{"formula": "2H-AlN", "case": "Al-site B neighboring Al-site Be, charge -1", "xc": "r²SCAN", "remark": "such values missed their lab check", "N 1s binding energy shift relative to defect-free bulk in the initial-state approximation (single atom 1.0 Å from the defect centre) [eV]": -0.55, "initial-state N 1s ΔBE referenced to the defect-free host (1 atom, distance to defect center 2.3 Å, algebraic minimum over 2 nonequivalent sites at that distance) [eV]": -0.24, "initial-state N 1s core-level shift (CLS, binding-energy scale) from pristine bulk for one atom in the shell 2.3 Å from the defect center, higher in value of the shell's 2 site classes [eV]": -0.16, "N 1s core-electron binding energy shift ΔCEBE referenced to defect-free bulk (initial-state model, mean of 2 atoms at a distance of 2.4 Å from the defect centre) [eV]": -0.94, "N 1s binding energy shift relative to defect-free bulk in the initial-state approximation (single atom 3.1 Å from the defect centre) [eV]": -0.14, "N 1s binding energy shift relative to defect-free bulk in the initial-state approximation (single atom 3.2 Å from the defect centre) [eV]": -0.82}